Task: estimate the r2SCAN meta-GGA result for La2Sn5 (space group Cmmm).
Answer: E_f -0.64 eV/atom

Task: estimate the r2SCAN meta-GGA result for NaBC5 (space group Pm) (no spin).
Answer: G 81 GPa and Young's modulus of elasticity 199 GPa